DFT results

| formula | space group | case | method | remark | result |
|---|---|---|---|---|---|
| In2Ga | C2/m | - | optB86b-vdW | - | electronic DOS in a window of about ±0.2 eV centered on the Fermi energy 0.418 states/eV per atom |
| Zr3TiP2Te4 | Pm, no. 6 | using the Zr3TiP2Se4 cell parameters | HSE06+D3(BJ) | - | electronic DOS in a window of about ±0.2 eV centered on the Fermi energy 0.346 states/eV per atom |
| Mn2CoIn | P4mm | - | PBEsol+DMFT | - | maximum dynamically screened moment of a d shell in the paramagnetic state 3.544 μ_B; largest instantaneous d-shell magnetic moment 3.707 μ_B |
| CuF3 | C2/m, no. 12 | -2.4% equibiaxial strain in (001), other strain components zero | HSE06+D3(BJ) | without LO-TO splitting | highest optical phonon frequency at Γ 543 1/cm |
| CaMgS2 | P4/mmm, no. 123 | - | DFT-r2SCAN | - | mean atomic volume 21 Å^3/atom |
| CsAlSi | P-6m2 | - | DFT-r2SCAN | - | lattice constant a 4.256 Å; c 6.250 Å; theoretical density 3.183 g/cm³; avg. NN distance rNN 2.963 Å |
| NbAuAl | P-6m2, no. 187 | - | DFT-HSE06 | without LO-TO splitting | highest optical phonon frequency at Γ 345 1/cm |
| 1T-HfS2 | P-3m1, no. 164 | under an applied pressure of 3 GPa | PBEsol on HSE06 bands with spin–orbit coupling | doubtful | electron mobility parallel to c at 300 K 17.23 cm²/Vs |
| Mg6Bi2N | Fm-3m, no. 225 | - | WC | - | mean atomic volume 21 Å^3/atom |
| VWSb4 | Cm, no. 8 | - | DFT-r2SCAN | - | minimum optical phonon frequency ω_min at the Γ point (imaginary modes negative) 93.21 1/cm |
| NiAs-type TiAs | - | under an applied pressure of 6 GPa | DFT-HSE06 | - | mean atomic volume 17 Å^3/atom |
| CdZn4STe4 | I-4 | - | LDA+U | - | mean atomic volume 26 Å^3/atom |